{"formula": "CuPt₂Co₂", "sg": "Imm2", "xc": "DFT-r2SCAN", "lattice parameter a [angstrom]": 2.674, "b-axis lattice constant [angstrom]": 3.643, "c lattice constant [angstrom]": 13.41, "D_calc [g/cm^3]": 14.54, "average distance from each atom to its closest neighbor [angstrom]": 2.514, "minimum interatomic distance [angstrom]": 2.480}
{"formula": "Ca2InGaN2", "sg": "P4mm", "case": "Sn substituting for Ga, 1 in 4", "xc": "DFT-r2SCAN", "lattice parameter a [angstrom]": 3.637, "c lattice constant [angstrom]": 7.878, "average distance from the impurity site to its closest neighbour [angstrom]": 2.017, "volumetric strain based on volume per atom [%]": 1.974}